Calculated properties

Mo1 Pt4 (100) [I4/m], 6.2 Å thick layer / HISS / work function: 5.26 eV
chalcopyrite copper gallium telluride [I-42d], substitutional As impurity at the Ga site, sublattice concentration 1/8 / optB88-vdW (remark: doubtful: it includes the strain energy of another functional's geometry) / substitution energy: 1.59 eV